With r2SCAN, we obtain for a Ga substitutional on Al (GaAl) in Al2Au8Mg in P-1 (1 out of 6) an electronic DOS in a window of about ±0.4 eV centered on the Fermi energy of 0.237 states/eV per atom.

Calculations on LaPRh2Si in I4mm with SOGGA yield an electronic DOS in a window of about ±0.4 eV centered on the Fermi energy of 0.502 states/eV per atom.